the reaction MoF* → Mo* + F* on Mo(321) precovered with 5.4 F per nm², 1.11 nm² cell / rev-vdW-DF2 / Mo–F distance in the transition state, breaking bond 2.68 Å / magnitude of the TS imaginary frequency with the slab atoms held fixed 70 cm^-1 / net adsorbate charge at the transition state from Bader analysis -0.66 e / ΔZPE‡ (forward) -0.02 eV